Calculated properties

Task: estimate the DFT (r2SCAN) result for a Ga atom (with a share of the trapped electrons; neighbours O at 1.86, 1.89 and 1.96 Å; nearest metal Ga at 2.49 Å; 1.52 Å from the defect) at an O vacancy (charge 0; the missing O was bonded to 3 Ga; nearest metals Ga at 1.5 Å, Ga at 1.7 Å, Ga at 2.4 Å, Ga at 3.1 Å and Ga at 3.4 Å) in non-crystalline Ga-Zn oxide of metal composition Ga:Zn = 5:1 (remark: such values missed their lab check; a learned potential made the glass).
Answer: gallium-71 quadrupolar coupling C_Q 11.1 MHz and quadrupolar asymmetry parameter η_Q 0.25

Task: estimate the DFT (r2SCAN) result for a Ga atom (bonded to 5 O; 3.75 Å from the defect) at an O vacancy with one H 2.6 Å away (charge -1; as H on metal; the missing O was bonded to 2 In and 1 Ga; the metals nearest to the vacant site are In at 1.4 Å, In at 1.9 Å, Ga at 2.2 Å, In at 3.4 Å and In at 3.4 Å) in non-crystalline In-Ga oxide of metal composition In:Ga = 2:1 (remark: such values missed their lab check; a learned potential made the glass; metals trap two of the electrons, and in HSE06 such forms are almost never as stable as charge +1).
Answer: gallium-71 quadrupolar coupling C_Q 27.1 MHz and quadrupolar asymmetry parameter η_Q 0.61

Q: What does LAK on r²SCAN geometries give for a Ga atom (bonded to 4 O; to 5 O without the defect; 2.13 Å from the defect) at an O vacancy (charge +2; the missing O was bonded to 3 Ga; nearest metals Ga at 2.0 Å, Ga at 2.1 Å, Ga at 2.2 Å, In at 3.2 Å and Ga at 3.7 Å) in non-crystalline In-Ga oxide of metal composition In:Ga = 1:2 (remark: such values missed their lab check; a learned potential made the glass; includes a lasting rearrangement of the glass)?
A: The gallium-71 quadrupolar coupling C_Q is -19.3 MHz.

Task: estimate the LAK on r²SCAN geometries result for a Ga atom (bonded to 4 O; 2.86 Å from the defect) at interstitial H (charge -1; as H on metal; nearest metals Zn at 1.6 Å, Zn at 1.8 Å, Ga at 2.9 Å, Zn at 3.2 Å and Zn at 3.3 Å) in non-crystalline Ga-Zn oxide of metal composition Ga:Zn = 1:1 (remark: such values missed their lab check; a learned potential made the glass; usually not the lowest form at this charge; the sign means little, as η is near 1).
Answer: gallium-71 quadrupolar coupling C_Q -10.5 MHz